Simulation summary

W2CuNd6O13Cl5 [P-1], (100) facet / r2SCAN+rVV10 (remark: 4f levels left out) / E_vac − E_VBM: 4.92 eV
HgCs2Cl4 [Pnma], (001) facet / r2SCAN+rVV10 / E_vac − E_VBM: 6.18 eV
TlFeCO6Se [R-3], (0001) facet / r2SCAN+U+rVV10 / E_vac − E_VBM: 5.54 eV
NiBa4O6 [R-3c], (11-20) facet, without spin polarization / r2SCAN+rVV10 / E_vac − E_VBM: 2.88 eV
sinoite (Si2ON2), (110) facet / DFT (PBEsol) / E_vac − E_VBM: 6.76 eV
HfCa2O4 [Pbca], (001) facet / r2SCAN meta-GGA / E_vac − E_VBM: 4.83 eV
ordered FeTiTe0.5Se0.5 [P-4m2], (112) facet, without spin polarization / r2SCAN+rVV10 / E_vac − E_VBM: 3.73 eV
ordered Na0.5Li0.5SnN [Pmc2_1], (010) facet / r2SCAN+rVV10 / E_vac − E_VBM: 3.97 eV
GaAlO3 [P21/c], (10-1) surface / r2SCAN meta-GGA / E_vac − E_VBM: 6.77 eV
TaHfBa2O6 [P6_3/mmc], (11-20) facet / r2SCAN meta-GGA / E_vac − E_VBM: 2.41 eV
wurtzite-stannite HgCu2SiS4, (010) facet / r2SCAN meta-GGA / E_vac − E_VBM: 5.28 eV
Ta2Sc3S10 [P-1], (001) facet / r2SCAN+D4 / E_vac − E_VBM: 6.39 eV